compound	space group	case	functional	net magnetization [Bohr magnetons per atom]	expt.
vanadium ditelluride	R3m	at 1.5 GPa	HSE06+D3(BJ)	0.3	-
MgIr2CoC	P4/mmm	-	rev-vdW-DF2	0.1	-
CoNi3	Pmmn	-	PBEsol	0.9	Co0.25Ni0.75 (alloy, Fm-3m): saturation moment per atom = 0.89 μB
Pd3PtNi6	Cm	Cm order with 36% unlike pairs	r2SCAN	0.6	-
CdMnS2	Cm	+1% biaxial strain in the (100) plane, other dimensions held	SCAN	0.0	-
BaCeMn2O6	P4/mmm	-	optB86b-vdW+SOC	0.8	-
V3TeSe5	Cm	on the lattice of Ta3TeSe5	r2SCAN+D3(BJ)	0.4	-
ZnCrF6	R-3	-	LDA+U	0.2	-
Cu2CoGaSe4	I-42m	-	PBEsol	0.3	-
BaPdMnGa	R3m	-	LDA	0.8	-
GdCdAsO	P4/nmm	-	HLE17	1.8	-
Fe3B2	P4/mbm	at 6 GPa	PBEsol+SOC	1.0	-